Calculated properties

Within HSE06, skutterudite Ir2Sn3S3 (R-3) is found to have a theoretical VBM–CBM gap of 1.3 eV.
TaSiN3 (C2/m) was studied in r²SCAN, where its volume equals 11 A^3/atom.
Within r2SCAN+U, MnMgF6 (R-3) is found to have a shear modulus of 38 GPa and an elastic modulus (E) of 82 GPa.
The (021) surface of BPH4 (Pmn21) was studied in r2SCAN+rVV10, where its surface energy σ equals 0.1 J/m².
Within r2SCAN+U, the (111) surface of NaBi2SbO6 (Pa-3) is found to have a surface energy σ of 0.8 J/m².
MnCaPH (P4/nmm) was studied in HSE06, where its theoretical VBM–CBM gap equals 1.3 eV.
AuCo2CuO4 (P-6m2) was studied in r2SCAN+U, where its volume equals 10 A^3/atom.
Within r2SCAN+rVV10, the (02-1) surface plane of CsGe2Br5 (P1) is found to have a surface energy σ of 0.2 J/m².
Heusler Zn2AuAg was studied in r²SCAN, where its electrical resistivity of a square nanowire 8 nm wide at room temperature (r2SCAN) equals 17.2 μΩ·cm.
Within r2SCAN+rVV10, TaHgSe2 (P-6m2) is found to have a volume of 25 A^3/atom.
Within r²SCAN, ZnHf2Zr3Ta2O16 (P-1) is found to have a formation energy of -3.4 eV per atom.
Within r²SCAN, YSiHBrF3 (P2/m) is found to have a volume of 20 A^3/atom.
The (001) surface plane of ZnCd2Hg2Te5 (I-4m2) was studied in r2SCAN+rVV10, where its surface energy σ equals 0.2 J/m².
Within r²SCAN, Be2Zn3S5 (Cm) is found to have a bulk modulus K of 85 GPa.
Within r²SCAN, GaCo8Fe4Mn3 (Pm-3m) is found to have a formation energy of -0.2 eV per atom.
Within r²SCAN, ordered Zr0.5Ti0.5Fe2 (F-43m) is found to have a volume of 14 A^3/atom.
Within r²SCAN, the (0001) surface plane of Nb3AlO6 (P6322) (remark: may be polar) is found to have a surface energy σ of 1.7 J/m².
Cs4MgCd2BeAu4Te8 (C222) was studied in r2SCANh (remark: without LO-TO splitting), where its top zone-centre optical mode equals 388 1/cm.
InGaS2 (R3m) (wavelength: 355, thickness: 2000, diameter: 50, bias: 3, gap: HSE06, bands: semilocal) was studied in a photodiode's simulation (drift-diffusion, with HSE06's gap and AMSET on r2SCAN's bands), where its photodetector bandwidth equals 9.79 GHz, its quantum efficiency η at λ = 355 nm equals 100 %, its bandwidth-efficiency product equals 9.79 GHz and its saturation current density J_sat equals 476.0 A/cm².
Al2In2GeTe4 (C2) (temperature: 600, bands: hse06, carriers: electrons, doping: 19) was studied in phonons at Γ and the response to a field (r2SCAN+rVV10), where its static relative permittivity supplied to AMSET equals 11.8 and its effective energy of the polar optical phonons equals 22 meV.
Within r²SCAN, the (12-33) surface plane of Rb4Cs14O7 (P-3) is found to have a surface energy σ of 0.1 J/m².
Ir4Sc3Lu (Im-3m) was studied in r²SCAN, where its formation energy equals -1.1 eV per atom.
wurtzite beryllium oxide was studied in HSE06, where its aa component of the lattice thermal conductivity tensor at room temperature (phonon Boltzmann equation, DFT-HSE06) equals 390.34 W/m-K, its HSE06 phonon thermal conductivity in the b direction at room temperature from Boltzmann transport theory equals 390.34 W/m-K, its κ_L,c (300 K, BTE, HSE06) equals 386.10 W/m-K, its HSE06 BTE mean free path Λ_50 at 50% thermal conductivity accumulation at room temperature equals 104.7 nm, its HSE06-BTE average κ_lat at room temperature with no isotope scattering equals 396.16 W/m-K and its relative weight of the four-phonon channel in the scattering of phonons that carry heat, from HSE06-based Boltzmann transport at room temperature equals 5.0 %. Measurements on it find a thermal conductivity of 370 W/(m K) (bromellite, in the basal plane) and a thermal conductivity of 270 W/(m K) (ceramic, 298 to 573 K).
ordered In0.5Ga0.5N (I-42d) was studied in r2SCAN+rVV10, where its shear modulus equals 78 GPa and its elastic modulus (E) equals 203 GPa.
Ca2FeOsO6 (P21/c) was studied in r2SCAN+U, where its energy gain of the FM state over the most stable alternative spin configuration equals -239 meV per magnetic atom.
Mo4Si2P7 (R3m) was studied in optB88-vdW, where its mass density equals 4.99 g/cc, its E_hull (compound itself excluded from the hull) equals 27 meV atom⁻¹ and its D(E_F) equals 0.28 per eV per atom.
Within r2SCAN with the gap of HSE06, with independent particles, antimony trichloride (R-3c) is found to have a k (film, λ = 248 nm) of 1.03 and a Re(ñ) of the film at 248 nm of 2.66.
Ga4InZn3Cd2As5S5 (Pm) was studied in r²SCAN, where its shear modulus equals 34 GPa and its elastic modulus (E) equals 87 GPa.
Hg3S2O7 (C2/c) was studied in rev-vdW-DF2, where its mass density equals 6.36 g/cc and its E_hull (compound itself excluded from the hull) equals 24 meV atom⁻¹.
Co3Pd2O9 (P-1) (gap: HSE06, wavelength: 365, period: 100, width: 30, height: 150) was studied in Meep, on r2SCAN with the gap of HSE06, where its wire-grid polarizer extinction ratio at 365 nm equals 27.7 dB and its pass-axis transmittance of the wire grid at 365 nm equals 66 %.
Within r2SCANh, TaBeYO5 (C2/c) is found to have an electronic contribution to the dielectric constant of 3.99, a frequency of the softest optical mode at the Brillouin-zone center of -86 1/cm and a highest zone-centre phonon wavenumber with the longitudinal-optical (LO) correction of 946 1/cm.
Ta2Ti2Cu3O12 (Pn-3) was studied in r2SCAN+U, where its volume equals 11 A^3/atom.